DFT results

Within r²SCAN, Ti₄MoRe₅ (P4/mmm) is found to have a net magnetic moment μ of 0.0 Bohr magnetons per atom.
BaCu₂GeS₄ (P3₁21) was studied in HSE06, where its net magnetic moment μ equals 0.0 Bohr magnetons per atom.
Li₇W₅O₁₆ (Cm) was studied in r²SCAN (remark: the magnetic order is undecided), where its net magnetic moment μ equals 0.0 Bohr magnetons per atom.
Sr₃Sn₂O₇ (Cmc2₁) was studied in r2SCANh, where its net magnetic moment μ equals 0.0 Bohr magnetons per atom.
Within r2SCAN+rVV10, AuSi (Imma) is found to have a net magnetic moment μ of 0.0 Bohr magnetons per atom.
Nd₂MnGa₆ (Fm3̄m) was studied in r²SCAN (remark: 4f moments left out), where its net magnetic moment μ equals 0.3 Bohr magnetons per atom.
Within r2SCAN+rVV10, CaPbTe₂ (I4₁/amd) is found to have a net magnetic moment μ of 0.0 Bohr magnetons per atom.
MgZrO₃ (R3c) was studied in r²SCAN, where its net magnetic moment μ equals 0.0 Bohr magnetons per atom.
α-GeTe (R3m) was studied in r2SCAN+D4, where its net magnetic moment μ equals 0.0 Bohr magnetons per atom.
CsCd2Br5 (P21/m) was studied in r2SCAN+rVV10, where its net magnetic moment μ equals 0.0 Bohr magnetons per atom.
Within PBEsol, Mo5Ge3 (I4/mcm) is found to have a net magnetic moment μ of 0.0 Bohr magnetons per atom.
Within HSE06, Y2AlTe (Cmcm) is found to have a net magnetic moment μ of 0.0 Bohr magnetons per atom.
Within r²SCAN, Rh₅Pt₄ (I4/mmm) (remark: the magnetic order is undecided) is found to have a net magnetic moment μ of 0.4 Bohr magnetons per atom.
Within r2SCAN+rVV10, SbAs3Se6 (P21/m) is found to have a net magnetic moment μ of 0.0 Bohr magnetons per atom.
Within PBEsol, PbSb2O6-type CaSb2O6 (P-31m) is found to have a net magnetic moment μ of 0.0 Bohr magnetons per atom.
Within r2SCAN+D4, TeF4 (P212121) is found to have a net magnetic moment μ of 0.0 Bohr magnetons per atom.
Within r²SCAN, NaCd₃O₄ (Pm3̄m) (remark: the magnetic order is undecided) is found to have a net magnetic moment μ of 0.1 Bohr magnetons per atom.
Within r2SCAN+rVV10, rhombohedral Bi₂Se₃ (R3̄m) is found to have a net magnetic moment μ of 0.0 Bohr magnetons per atom.
Within r2SCAN+rVV10, SrMg4Sn2 (P42/mnm) is found to have a net magnetic moment μ of 0.0 Bohr magnetons per atom.
AgBiO₃ (R3̄) was studied in r²SCAN, where its net magnetic moment μ equals 0.0 Bohr magnetons per atom.
Within r²SCAN, Fe₃Pd (Fm3̄m) is found to have a net magnetic moment μ of 2.3 Bohr magnetons per atom.
CeRu₂Ge₂ (I4/mmm) was studied in r²SCAN, where its net magnetic moment μ equals 0.2 Bohr magnetons per atom. As measured, it has a saturation moment per atom of 0.38 μB (ThCr2Si2 type, spontaneous moment, approximate).
Ca₂Pd₃Au (R3̄m) was studied in r²SCAN, where its net magnetic moment μ equals 0.0 Bohr magnetons per atom.
Tb₂Co₃Ge₅ (Ibam) was studied in r²SCAN (remark: 4f moments left out), where its net magnetic moment μ equals 0.1 Bohr magnetons per atom.